{"compound": "rhombohedral MgSnSTe", "space_group": "R3m", "system": "neutral sulfur on the tellurium site, 28-site supercell", "method": "r2SCAN+rVV10", "mean outward relaxation of the nearest neighbours around the defect [Å]": -0.068, "largest host-atom relaxation distance [Å]": 0.149}
{"compound": "rhombohedral ZnMgSe2", "space_group": "R-3m", "system": "neutral native selenium interstitial, 28-site supercell", "method": "r2SCANh", "theoretical widest band gap in the vicinity of the Fermi level [eV]": 2.128, "theoretical highest occupied to lowest unoccupied eigenvalue gap [eV]": 2.128}
{"compound": "(11-20)-oriented hexagonal WSiC2 surface", "space_group": "P63mc", "system": "slab thickness = 4.7 Å", "method": "PBE", "E_surf [J/m2]": 1.97}
{"compound": "orthorhombic Sb2SeSI2", "space_group": "Pmn21", "method": "r2SCAN", "hole eff. mass (directional harmonic avg.) [m_0]": 0.745}
{"compound": "matlockite (PbFCl)", "space_group": "P4/nmm", "system": "(100) surface, 4.1 Å film", "method": "HSE06", "CBM depth below vacuum [eV]": 2.92}
{"compound": "monoclinic Mo2TeS3", "space_group": "Cm", "system": "two-dimensional structure, 2-layer", "method": "PBE+D3(BJ)", "theoretical band-gap energy [eV]": 0.54}
{"compound": "(11-20)-oriented NiAs-type aluminum arsenide surface", "space_group": "P63/mmc", "system": "slab thickness = 3.7 Å", "method": "PBEsol", "work function [eV]": 5.58}
{"compound": "Au2Ni3Sn2", "space_group": "C2/m", "method": "MACE-MPA-0 (machine-learned potential)", "average volume per atom [Å3/atom]": 17.4}
{"compound": "(100)-oriented orthorhombic ZnHg2Cd2S5 surface", "space_group": "Imm2", "system": "slab thickness = 6.1 Å", "method": "PBEsol", "E_surf [J/m2]": 0.39}
{"compound": "PdSeS", "space_group": "P21/c", "system": "(010) surface, 11.4 Å film", "method": "PBE", "work function [eV]": 4.70}
{"compound": "rhombohedral CdK2Se2O6", "space_group": "R-3m", "system": "aluminum incorporated on the selenium sublattice, 1/8 substitution", "method": "PBEsol", "remark": "doubtful: two programs disagree under PBEsol", "substitutional energy [eV]": -1.23}
{"compound": "(10-10)-oriented trigonal Pb2SnSeTe2 surface", "space_group": "P-3m1", "system": "slab thickness = 11.5 Å", "method": "HSE06", "ionization energy [eV]": 4.64}
{"compound": "(110)-oriented tetragonal TaTiVC3 surface", "space_group": "I4mm", "system": "slab thickness = 4.3 Å", "method": "PBE", "electronic density of states near the Fermi level (within about 0.2 eV) [states/eV per atom]": 0.454}
{"compound": "orthorhombic FeOF (iron oxyfluoride)", "space_group": "Pmn21", "system": "neutral vacant fluorine site, 24-site supercell", "method": "PBEsol", "mean outward relaxation of the nearest neighbours around the defect [Å]": 0.137, "largest host-atom relaxation distance [Å]": 0.221}
{"compound": "NbSb2", "space_group": "C2/m", "system": "(010) surface, 7.2 Å film", "method": "WC", "remark": "doubtful: it includes the strain energy of another functional's geometry", "E_surf [J/m2]": 1.48}
{"compound": "GeBi3SbTe7", "space_group": "P3m1", "system": "As substituting for Te (site 7 of 7), 14.3% As", "method": "r2SCAN+rVV10", "lattice parameter a [Å]": 4.271, "lattice constant c [Å]": 23.62, "doped-site bond distance d_avg, averaged over the 3 nearest neighbours [Å]": 2.850, "relative change in volume per atom [%]": -6.146}